Computed values

According to r2SCAN+rVV10, the etch step *WBr4 + *Br → WBr5(g) (the W is an adatom, and takes Br from the terrace) on W(110) with 3.5 Br per nm² on its terrace (1.13 nm² cell) (remark: a structure isn't fully relaxed; other bonds change too; the saddle may be that of another motion) has a Bader charge of the reacting Br atom at the transition state of -0.47 e.